First-principles data

DFT-PBEsol run on W3MoO12 [P4, no. 75], under biaxial strain of -1% in the (100) plane finished: lowest zone-center optical phonon frequency (negative if imaginary) = -204.7 cm-1
GFN1-xTB (tight binding) run on SnGe9 [R3m, no. 160] finished: lowest zone-center optical phonon frequency (negative if imaginary) = 30.60 cm-1